DFT results

Compound; Case; Theory; Remark; ΔE_B(Al 2p3/2) relative to the substrate line [eV]
a-Al2O3 (7.2 OH/nm²); "Al atom (in C6H19AlN3; bonded to 3 N, and to O of the surface) of reacted Al(NMe2)3 (turned into C6H19AlN3 (with H from the slab, on Al and O)), θ = 0.90 nm⁻²"; PBEsol ΔSCF on r²SCAN+rVV10 geometries; "its lab check passed, but had no case like this; one small patch, and a learned potential made the glass; the surface is metastable, as it has a lower form; other products may be lower"; 0.12